Formula & Space group & System & Method & Remark & Result \\
\hline
ZrWNb2 & Fm-3m & on the lattice of ZrWMo2 & GGA-PBEsol & - & λ$_e$-ph 1.100; electron mean free path (EMFP) at 300 K 3.010 nm \\
In3NAsSb & P3m1 & +1% uniaxial strain along [1-100] & GGA-PBEsol & doubtful & λ$_e$-ph 0.414; electron mean free path (EMFP) at 300 K 5.787 nm \\
AlIrO$_4$ & No. 65 & - & r²SCAN & doubtful & λ$_e$-ph 0.145; electron mean free path (EMFP) at 300 K 11.02 nm \\
Al$_2$ZnAgCa & No. 44 & - & r²SCAN & - & λ$_e$-ph 0.424; electron mean free path (EMFP) at 300 K 9.160 nm \\
HfCoCuAl & Pmm2 & - & GGA-PBEsol & doubtful & λ$_e$-ph 0.525; electron mean free path (EMFP) at 300 K 4.071 nm \\
SrMg5 & F-43m & - & r²SCAN & - & λ$_e$-ph 0.344; electron mean free path (EMFP) at 300 K 10.70 nm \\
CuIr$_2$Y$_3$ & No. 123 & - & GGA-PBEsol & doubtful & λ$_e$-ph 0.281 \\
AgNiY & No. 63 & in the YPtAg lattice & r²SCAN & - & λ$_e$-ph 0.333; electron mean free path (EMFP) at 300 K 7.159 nm \\
V$_2$CGe & No. 194 & +1.12% [1-100]/[11-20] shear strain & GGA-PBEsol & - & λ$_e$-ph 0.439; electron mean free path (EMFP) at 300 K 4.925 nm \\
NbVB4 & Pmmm & 1 + 1 superlattice & GGA-PBEsol & - & λ$_e$-ph 0.667; electron mean free path (EMFP) at 300 K 6.096 nm \\
NbTiBa$_2$O$_6$ & No. 225 & at 4 GPa & GGA-PBEsol & - & λ$_e$-ph 0.171; electron mean free path (EMFP) at 300 K 15.92 nm \\
Ta2HfMoP4 & Pmm2 & - & r²SCAN & doubtful & λ$_e$-ph 0.088; electron mean free path (EMFP) at 300 K 18.10 nm \\
MoZrN & No. 129 & -1% uniaxial strain parallel to [110] & GGA-PBEsol & - & λ$_e$-ph 0.454; electron mean free path (EMFP) at 300 K 7.606 nm \\
MoTaCN & No. 31 & in the TaNbCN lattice & r²SCAN & - & λ$_e$-ph 0.703; electron mean free path (EMFP) at 300 K 3.258 nm \\
Rh$_3$Ru & No. 47 & - & r²SCAN & - & λ$_e$-ph 0.465; electron mean free path (EMFP) at 300 K 6.095 nm \\
Mo2Ru3Al2Rh & Amm2 & - & r²SCAN & - & λ$_e$-ph 0.672; electron mean free path (EMFP) at 300 K 4.552 nm \\
TiTaGe & No. 69 & - & r²SCAN & - & λ$_e$-ph 0.369; electron mean free path (EMFP) at 300 K 4.506 nm \\
ZnSr & No. 63 & - & GGA-PBEsol & - & λ$_e$-ph 0.535; electron mean free path (EMFP) at 300 K 4.944 nm \\
MoHfTiSi$_6$ & No. 3 & - & r²SCAN & - & λ$_e$-ph 0.260; electron mean free path (EMFP) at 300 K 13.67 nm \\
Hf4CN3 & Cmmm & on the lattice of Ti4CN3 & r²SCAN & - & λ$_e$-ph 0.446; electron mean free path (EMFP) at 300 K 12.51 nm \\
Ru$_2$W$_2$NbTa$_3$ & No. 25 & - & r²SCAN & - & λ$_e$-ph 0.217; electron mean free path (EMFP) at 300 K 17.25 nm \\
IrPt & No. 59 & - & r²SCAN & - & λ$_e$-ph 0.400; electron mean free path (EMFP) at 300 K 6.599 nm \\
GaPtLi$_2$ & No. 216 & - & r²SCAN & - & λ$_e$-ph 0.437; electron mean free path (EMFP) at 300 K 10.60 nm \\
Zn$_3$Ir$_3$Mg$_2$ & No. 38 & - & r²SCAN & - & λ$_e$-ph 0.268; electron mean free path (EMFP) at 300 K 11.21 nm \\